{"compound": "TlCsAs2F12", "space_group": "P-1, no. 2", "system": "-2.4% (001) biaxial strain", "method": "PBE", "E(ε) − E(0) [meV/atom]": 2.182, "mean in-plane normal stress in the tension-positive convention [GPa]": -0.498}